Simulation summary

r²SCAN predicts that neutral antisite scandium on the bismuth sublattice in Sc2Cu2Bi (No. 127) (30-atom supercell, referenced to the pure elements) has a defect formation enthalpy ΔHf of 0.87 eV. r²SCAN gives the (110) surface of zinc-blende AlAs (F-43m) (4.0 Å film) an EA of 3.62 eV. Measurements on AlAs (F-43m) find an electron affinity of 3.5 eV (approximate value). LDA gives a copper atom occupying a gallium lattice site in hexagonal InGaO3 (substituted fraction x = 1/6) a computed largest eigenvalue gap in the neighborhood of the Fermi level of 0.708 eV and a computed E_LUMO − E_HOMO of 0.645 eV. Experiment gives undoped InGaO3 (β-Ga2O3 type, C2/m) a band gap of 3.3 eV (approximate). HSE06 predicts that a germanium atom occupying a gallium lattice site in ZnGa2SiAs4 (No. 121) (substituted fraction x = 1/10) (remark: doubtful: it includes the strain energy of another functional's geometry) has a substitution energy of 1.92 eV. HSE06 predicts that Sc2HfZr3Zn6 (No. 107) has a computed electronic band gap of 0.00 eV. SCAN+rVV10 predicts that a ruthenium atom occupying a silver lattice site in monoclinic Ag2CO3 (substituted fraction x = 1/12) has a cell spin magnetic moment of 3 μB. PBEsol predicts that TaFeAs (No. 189) has a mass density of 12.66 g cm⁻³, a mean nearest-neighbour distance of 2.436 Å, an a-axis length of 6.174 Å, a length of lattice vector c of 3.714 Å and an average distance from Ta to its 15 nearest neighbors of 2.875 Å. vdW-DF-C09 predicts that CdZn4S3Se2 (No. 119) has a computed direct band gap of 1.434 eV. MACE-MPA-0 (machine-learned potential) gives the (100) surface of NbPt6Ni2 (C2/m) (11.0 Å film) a γ_surf of 1.83 J/m^2. HSE06 gives a (1 0 0)-oriented AlZrTaO6 surface (No. 102) (film 4.7 angstroms in thickness) a computed electronic band gap of 5.33 eV. PBEsol+DMFT predicts that Zr2Rh2Ag (No. 127) has a largest screened d-shell local moment in the paramagnetic phase of 0.000 μB, a largest instantaneous d-shell magnetic moment of 1.206 μB and a quasiparticle mass enhancement factor m*/mb of 1.024. mBEEF gives a (1 1 0)-oriented TiTaNbRh surface (No. 99) (film 9.0 angstroms in thickness) a work function of 4.25 eV. r²SCAN gives Ir substituting for Co in Hf5Co2Pt (Fmmm) (1 in 8) a density of electronic states g(E) within roughly 0.4 eV on either side of the Fermi level of 0.959 states/eV per atom. PBEsol predicts that ZnCdSn2Sb4 (I-4) has a mass density of 5.738 g cm⁻³, a mean nearest-neighbour distance of 2.703 Å, an a-axis length of 6.388 Å, a length of lattice vector c of 12.80 Å, an average distance from Zn to its 4 nearest neighbors of 2.636 Å and an average distance from Cd to its 4 nearest neighbors of 2.783 Å. optB88-vdW gives Pt2CuIn4 (No. 166) a density of electronic states g(E) within roughly 0.4 eV on either side of the Fermi level of 0.439 states/eV per atom. TPSS gives a neutral ruthenium vacancy (next to 4 Co, 4 Ru and 4 Ta) in Ta2Ru3Co3 (No. 99) (32-atom supercell, referenced to the pure elements) (remark: doubtful: it includes the strain energy of another functional's geometry) a defect formation enthalpy ΔHf of 2.59 eV.